Computed values

[r²SCAN+rVV10] Sr2GaSbSe5 (space group Cmc21): rms displacement at 298 K (Sr, a) = 0.094 Å, rms displacement at 298 K (Sr, b) = 0.128 Å, rms displacement at 298 K (Sr, c) = 0.122 Å, rms displacement at 298 K (Ga, a) = 0.097 Å, rms displacement at 298 K (Ga, b) = 0.106 Å, rms displacement at 298 K (Ga, c) = 0.110 Å
[r²SCAN+rVV10] C2H8Cl2MnN4O2 (space group Iba2): rms displacement at 298 K (Mn, a) = 0.135 Å, rms displacement at 298 K (Mn, b) = 0.112 Å, rms displacement at 298 K (Mn, c) = 0.144 Å, rms displacement at 298 K (C, a) = 0.130 Å, rms displacement at 298 K (C, b) = 0.119 Å, rms displacement at 298 K (C, c) = 0.161 Å
[r2SCAN] AsO4Zr (space group Cm): rms displacement at 298 K (O, a) = 0.100 Å, rms displacement at 298 K (O, b) = 0.107 Å, rms displacement at 298 K (O, c) = 0.101 Å
[r2SCAN] HgMgS2 (space group Pmc21): rms displacement at 298 K (Mg, a) = 0.122 Å, rms displacement at 298 K (Mg, b) = 0.123 Å, rms displacement at 298 K (Mg, c) = 0.125 Å, rms displacement at 298 K (Hg, a) = 0.159 Å, rms displacement at 298 K (Hg, b) = 0.164 Å, rms displacement at 298 K (Hg, c) = 0.164 Å
[r²SCAN+rVV10] ZnTe (zinc telluride) (space group P63mc): rms displacement at 298 K (Zn, c) = 0.124 Å, rms displacement at 298 K (Zn, perpendicular to c) = 0.125 Å, rms displacement at 298 K (Te, c) = 0.106 Å, rms displacement at 298 K (Te, perpendicular to c) = 0.109 Å
[r2SCAN] YP3O9 (yttrium metaphosphate) (space group C2221): rms displacement at 298 K (O, a) = 0.111 Å, rms displacement at 298 K (O, b) = 0.107 Å, rms displacement at 298 K (O, c) = 0.112 Å
[r²SCAN+rVV10] BaNbS6Ta (space group P3): rms displacement at 298 K (S, c) = 0.145 Å, rms displacement at 298 K (S, perpendicular to c) = 0.126 Å
[r2SCAN] monoclinic gallium sesquisulfide (space group Cc): rms displacement at 298 K (Ga, a) = 0.100 Å, rms displacement at 298 K (Ga, b) = 0.099 Å, rms displacement at 298 K (Ga, c) = 0.093 Å, rms displacement at 298 K (S, a) = 0.105 Å, rms displacement at 298 K (S, b) = 0.103 Å, rms displacement at 298 K (S, c) = 0.108 Å
[r²SCAN+U] CoF6Ru (space group R-3): rms displacement at 298 K (Co, c) = 0.093 Å, rms displacement at 298 K (Co, perpendicular to c) = 0.092 Å, rms displacement at 298 K (Ru, c) = 0.079 Å, rms displacement at 298 K (Ru, perpendicular to c) = 0.084 Å, rms displacement at 298 K (F, c) = 0.119 Å, rms displacement at 298 K (F, perpendicular to c) = 0.115 Å
[r2SCAN] Zn2MoO4(TeO3) (space group P21): rms displacement at 298 K (Te, a) = 0.091 Å, rms displacement at 298 K (Te, b) = 0.089 Å, rms displacement at 298 K (Te, c) = 0.090 Å, rms displacement at 298 K (O, a) = 0.120 Å, rms displacement at 298 K (O, b) = 0.124 Å, rms displacement at 298 K (O, c) = 0.120 Å
[r²SCAN+rVV10] Cu2HgSSiTe3 (space group Cm): rms displacement at 298 K (Si, a) = 0.099 Å, rms displacement at 298 K (Si, b) = 0.098 Å, rms displacement at 298 K (Si, c) = 0.095 Å, rms displacement at 298 K (Te, a) = 0.109 Å, rms displacement at 298 K (Te, b) = 0.103 Å, rms displacement at 298 K (Te, c) = 0.109 Å
[r²SCAN+rVV10] Cu2HgSnTe2Se2 (space group C2): rms displacement at 298 K (Cu, a) = 0.145 Å, rms displacement at 298 K (Cu, b) = 0.140 Å, rms displacement at 298 K (Cu, c) = 0.139 Å, rms displacement at 298 K (Hg, a) = 0.145 Å, rms displacement at 298 K (Hg, b) = 0.159 Å, rms displacement at 298 K (Hg, c) = 0.162 Å
[r2SCAN] Cr2S4V (space group Cm): rms displacement at 298 K (Cr, a) = 0.073 Å, rms displacement at 298 K (Cr, b) = 0.074 Å, rms displacement at 298 K (Cr, c) = 0.073 Å, rms displacement at 298 K (V, a) = 0.077 Å, rms displacement at 298 K (V, b) = 0.079 Å, rms displacement at 298 K (V, c) = 0.073 Å
[r²SCAN+rVV10] BaGa2Se6Si (space group P1): rms displacement at 298 K (Ba, a) = 0.149 Å, rms displacement at 298 K (Ba, b) = 0.151 Å, rms displacement at 298 K (Ba, c) = 0.150 Å, rms displacement at 298 K (Ga, a) = 0.112 Å, rms displacement at 298 K (Ga, b) = 0.105 Å, rms displacement at 298 K (Ga, c) = 0.105 Å
[r2SCAN] CaZnO2 (space group Pna21): rms displacement at 298 K (O, a) = 0.100 Å, rms displacement at 298 K (O, b) = 0.098 Å, rms displacement at 298 K (O, c) = 0.121 Å
[r2SCAN] AgS2O7 (space group P-1): rms displacement at 298 K (Ag, a) = 0.120 Å, rms displacement at 298 K (Ag, b) = 0.125 Å, rms displacement at 298 K (Ag, c) = 0.113 Å, rms displacement at 298 K (S, a) = 0.126 Å, rms displacement at 298 K (S, b) = 0.125 Å, rms displacement at 298 K (S, c) = 0.122 Å
[r²SCAN+rVV10] SSe2 (space group C2): rms displacement at 298 K (Se, a) = 0.156 Å, rms displacement at 298 K (Se, b) = 0.168 Å, rms displacement at 298 K (Se, c) = 0.113 Å, rms displacement at 298 K (S, a) = 0.178 Å, rms displacement at 298 K (S, b) = 0.154 Å, rms displacement at 298 K (S, c) = 0.115 Å
[r²SCAN+rVV10] ZnMnTe2 (space group R3m): rms displacement at 298 K (Zn, c) = 0.143 Å, rms displacement at 298 K (Zn, perpendicular to c) = 0.132 Å, rms displacement at 298 K (Mn, c) = 0.132 Å, rms displacement at 298 K (Mn, perpendicular to c) = 0.144 Å, rms displacement at 298 K (Te, c) = 0.125 Å, rms displacement at 298 K (Te, perpendicular to c) = 0.125 Å
[r²SCAN+rVV10] MgMn3Te4 (space group P-4m2): rms displacement at 298 K (Mg, c) = 0.159 Å, rms displacement at 298 K (Mg, perpendicular to c) = 0.149 Å, rms displacement at 298 K (Mn, c) = 0.154 Å, rms displacement at 298 K (Mn, perpendicular to c) = 0.149 Å, rms displacement at 298 K (Te, c) = 0.148 Å, rms displacement at 298 K (Te, perpendicular to c) = 0.138 Å
[r²SCAN+rVV10] AgCuGa2Se2Te2 (space group C2): rms displacement at 298 K (Se, a) = 0.108 Å, rms displacement at 298 K (Se, b) = 0.114 Å, rms displacement at 298 K (Se, c) = 0.110 Å
[r2SCAN] alpha-NaVO3 (space group C2/c): rms displacement at 298 K (Na, a) = 0.141 Å, rms displacement at 298 K (Na, b) = 0.131 Å, rms displacement at 298 K (Na, c) = 0.132 Å, rms displacement at 298 K (V, a) = 0.101 Å, rms displacement at 298 K (V, b) = 0.117 Å, rms displacement at 298 K (V, c) = 0.087 Å
[r2SCAN] BaVS3 (space group Cc): rms displacement at 298 K (Ba, a) = 0.127 Å, rms displacement at 298 K (Ba, b) = 0.127 Å, rms displacement at 298 K (Ba, c) = 0.127 Å, rms displacement at 298 K (V, a) = 0.098 Å, rms displacement at 298 K (V, b) = 0.095 Å, rms displacement at 298 K (V, c) = 0.087 Å
[r2SCAN] Cd4MgO5 (space group I-4): rms displacement at 298 K (Mg, c) = 0.094 Å, rms displacement at 298 K (Mg, perpendicular to c) = 0.095 Å, rms displacement at 298 K (Cd, c) = 0.110 Å, rms displacement at 298 K (Cd, perpendicular to c) = 0.111 Å, rms displacement at 298 K (O, c) = 0.105 Å, rms displacement at 298 K (O, perpendicular to c) = 0.106 Å
[r²SCAN+rVV10] CdCu2GeSe3Te (space group Cm): rms displacement at 298 K (Ge, a) = 0.099 Å, rms displacement at 298 K (Ge, b) = 0.101 Å, rms displacement at 298 K (Ge, c) = 0.097 Å, rms displacement at 298 K (Te, a) = 0.105 Å, rms displacement at 298 K (Te, b) = 0.113 Å, rms displacement at 298 K (Te, c) = 0.114 Å
[r²SCAN+U] F6MgV (space group P-1): rms displacement at 298 K (Mg, a) = 0.089 Å, rms displacement at 298 K (V, a) = 0.079 Å, rms displacement at 298 K (V, b) = 0.079 Å
[r2SCAN] LaAuOTe (space group Cmme): rms displacement at 298 K (O, a) = 0.082 Å, rms displacement at 298 K (O, b) = 0.085 Å, rms displacement at 298 K (O, c) = 0.098 Å, rms displacement at 298 K (Te, a) = 0.096 Å, rms displacement at 298 K (Te, b) = 0.112 Å, rms displacement at 298 K (Te, c) = 0.091 Å
[r2SCAN] B2CaIrO6 (space group R-3): rms displacement at 298 K (Ca, c) = 0.075 Å, rms displacement at 298 K (Ca, perpendicular to c) = 0.083 Å, rms displacement at 298 K (Ir, c) = 0.066 Å, rms displacement at 298 K (Ir, perpendicular to c) = 0.054 Å, rms displacement at 298 K (B, c) = 0.081 Å, rms displacement at 298 K (B, perpendicular to c) = 0.069 Å
[r²SCAN+rVV10] CuMoO6Te (space group P21212): rms displacement at 298 K (Te, a) = 0.075 Å, rms displacement at 298 K (Te, b) = 0.075 Å, rms displacement at 298 K (Te, c) = 0.077 Å, rms displacement at 298 K (O, a) = 0.103 Å, rms displacement at 298 K (O, b) = 0.100 Å, rms displacement at 298 K (O, c) = 0.112 Å
[r²SCAN+U] GaMnO6Ta (space group P42nm): rms displacement at 298 K (Mn, c) = 0.048 Å, rms displacement at 298 K (Mn, perpendicular to c) = 0.055 Å, rms displacement at 298 K (Ga, c) = 0.053 Å, rms displacement at 298 K (Ga, perpendicular to c) = 0.066 Å, rms displacement at 298 K (Ta, c) = 0.051 Å, rms displacement at 298 K (Ta, perpendicular to c) = 0.059 Å
[r²SCAN+U] TbCrO4 (terbium chromate(V)) (space group I4122): rms displacement at 298 K (Tb, c) = 0.061 Å, rms displacement at 298 K (Tb, perpendicular to c) = 0.072 Å, rms displacement at 298 K (Cr, c) = 0.057 Å, rms displacement at 298 K (Cr, perpendicular to c) = 0.071 Å, rms displacement at 298 K (O, c) = 0.083 Å, rms displacement at 298 K (O, perpendicular to c) = 0.101 Å
[r²SCAN+U] Ca3O12Ti4Y (space group Pm): rms displacement at 298 K (Ti, a) = 0.061 Å, rms displacement at 298 K (Ti, b) = 0.057 Å, rms displacement at 298 K (Ti, c) = 0.062 Å, rms displacement at 298 K (O, a) = 0.076 Å, rms displacement at 298 K (O, b) = 0.077 Å, rms displacement at 298 K (O, c) = 0.076 Å
[r²SCAN+rVV10] CdIn4P4Se (space group R3m): rms displacement at 298 K (Cd, c) = 0.121 Å, rms displacement at 298 K (Cd, perpendicular to c) = 0.145 Å, rms displacement at 298 K (In, c) = 0.110 Å, rms displacement at 298 K (In, perpendicular to c) = 0.106 Å, rms displacement at 298 K (P, c) = 0.104 Å, rms displacement at 298 K (P, perpendicular to c) = 0.101 Å